DFT results

Sr3CaS4 in Cmmm
functional: HSE06
computed least direct gap: 3.41 eV
computed band gap with spin-orbit coupling: 3.37 eV

cubic Cs2BaHgF6 in Fm-3m, No. 225
functional: HSE06
computed least direct gap: 5.71 eV
computed band gap with spin-orbit coupling: 5.02 eV
computed least direct gap with spin-orbit coupling: 5.59 eV

Rb2CrCl4 in I4/mmm
functional: HSE06
computed least direct gap: 1.93 eV

orthorhombic CsBa(BH4)3 in P2_12_12, No. 18
functional: HSE06
computed least direct gap: 7.31 eV
computed band gap with spin-orbit coupling: 7.28 eV